DFT results

(110)-oriented ZrFeGe2 surface in Pbam by DFT-r2SCAN → E_surf 1.4 J/m2
CeTh7O16 in C2/m by DFT-r2SCAN → density 9.64 g/cc, energy above the convex hull of competing phases 3 meV/atom, cohesive energy of the solid 7.92 eV per atom
SrAc2O4 in I-42d by DFT-HSE06 → theoretical bandgap energy 5.4 eV
(10-17)-oriented Na3Sc8Zr3S16 surface in R3m by DFT-r2SCAN → E_surf 0.6 J/m2